Simulation summary

Calculations on MgHg<sub>2</sub>Se<sub>2</sub>S (space group Cmc2<sub>1</sub>, orthorhombic) with r2SCAN+rVV10 yield a shear modulus of 14 GPa and a Young's modulus of 39 GPa.
With LDA, we obtain for the TiPd<sub>3</sub> (10-10) surface (space group P6<sub>3</sub>/mmc, hexagonal) a work function of 5.2 eV.
With HSE06, we obtain for CaZn(SO4)2 (space group C2/m) a calculated band gap of 7.0 eV.
Calculations on He<sub>i</sub> in ScRu<sub>4</sub>Ge<sub>2</sub> (space group P4<sub>2</sub>/mnm, tetragonal) with PBEsol yield a binding energy of one added He atom of -2.24 eV, a volume that one added He atom takes up of 5.1 Å³ and a change of the cell's net moment with one He atom added of 0.00 μB.
Calculations on CuHgBe2InTe5 (space group P1) with r2SCAN yield a density of 6.18 g/cm³, an energy above competing phases of 25 meV/atom and a cohesive energy of 2.92 eV/atom.
Calculations on NbNi<sub>6</sub>Si (space group Pm-3m, cubic) with r2SCAN yield a density of 8.73 g/cm³, an energy above competing phases of 56 meV/atom, a cohesive energy of 5.18 eV/atom and a states at Fermi level of 0.50 per eV per atom.
With r2SCAN, we obtain for V<sub>Ni</sub><sup>0</sup> in WNiPt (space group Ama2, orthorhombic) (under nickel-rich conditions) a formation energy of 1.8 eV.
Calculations on Al<sub>5</sub>As<sub>3</sub>S<sub>3</sub> (space group P2<sub>1</sub>, monoclinic) with HSE06 yield a calculated least direct gap of 3.11 eV.
With HSE06, we obtain for Gd<sub>3</sub>O(CO<sub>3</sub>)<sub>3</sub>(OH) (space group R32, rhombohedral) (remark: the magnetic order is undecided) a net magnetic moment of 0.0 μB/atom.
Calculations on Zr<sub>12</sub>SnTa<sub>2</sub>W<sub>2</sub>O<sub>36</sub> (space group C2, monoclinic) with r2SCAN, for its lowest face yield a surface energy of 0.43 J/m² and an ionisation energy of the face of 7.55 eV.
Calculations on SrAs (space group P-62m, hexagonal) with r2SCAN yield a net magnetic moment of 0.0 μB/atom.
Calculations on NaGd<sub>2</sub>Os<sub>5</sub>Si<sub>5</sub> (space group P4/nmm, tetragonal) with r2SCAN yield a bulk modulus of 111 GPa.
With r2SCAN, we obtain for the CaLaMgTaO<sub>6</sub> (001) surface (space group Pc, monoclinic) a surface energy of 1.4 J/m2.
With r2SCAN, we obtain for ScPt<sub>4</sub>Zn<sub>3</sub> (space group P4/mmm, tetragonal) a bulk modulus of 184 GPa.
With HSE06, we obtain for Nb16Li12K3RbO32 (space group P-3m1) a calculated band gap of 2.4 eV.
Calculations on CuGaTe2 (space group Pna21) with r2SCAN+rVV10 yield a bulk modulus of 57 GPa. When CuGaTe2 (chalcopyrite, I-42d) is measured, the bulk modulus is 44 GPa.
Calculations on Rb4MgO3 (space group P21/c) with r2SCAN+rVV10 yield a net magnetic moment of 0.0 μB/atom.
With r2SCAN, we obtain for NaLaTi<sub>2</sub>O<sub>6</sub> (space group Pmn2<sub>1</sub>, orthorhombic) an electronic permittivity by r2SCAN of 5.75.
With r2SCAN, we obtain for SrAcMgAsO<sub>6</sub> (space group P4<sub>2</sub>/mmc, tetragonal) a calculated least direct gap of 3.60 eV.
With r2SCAN, we obtain for V<sub>Mn</sub><sup>0</sup> in Mn<sub>2</sub>Sc<sub>3</sub>In<sub>2</sub>Ti<sub>4</sub>N<sub>8</sub> (space group P-3m1, trigonal) a change of the net moment by a vacancy of 3.53 μB.
With r2SCAN, we obtain for the ScPt<sub>2</sub>In<sub>2</sub> (012) surface (space group Pmmn, orthorhombic) a work function of 4.0 eV.
Calculations on NdAgCl4 (space group P4/nbm) with r2SCAN+rVV10 yield a bulk modulus of 50 GPa.
Calculations on NbV<sub>2</sub>O<sub>6</sub> (space group P4<sub>2</sub>/mnm, tetragonal) with r2SCAN yield a largest atomic moment of 1.17 μB, a magnetisation of 0.37 T and a size of the spin polarisation at Fermi level of 100 %.
Calculations on BaYHf2N4 (space group R-3m) with r2SCAN yield a bulk modulus of 173 GPa.